Calculated properties

- Ta_Zr substitutional defect in amorphous Cu₅₀Zr₅₀, site-averaged: r²SCAN (remark: not checked against measurements; a learned potential made the glass; only 1 site gave a value; sites were chosen for an easy hop of the host's atom) vacancy binding energy, Eb, with a neighbouring Zr vacancy (positive if attractive) -0.35 eV, migration barrier into a neighboring Zr vacancy 0.68 eV
- Sb_Zr substitutional defect in amorphous Ni₅₀Zr₅₀, site-averaged: r²SCAN (remark: not checked against measurements; a learned potential made the glass; only 2 sites gave a value; sites were chosen for an easy hop of the host's atom) vacancy binding energy, Eb, with a neighbouring Zr vacancy (positive if attractive) 0.02 eV, migration barrier into a neighboring Zr vacancy 0.30 eV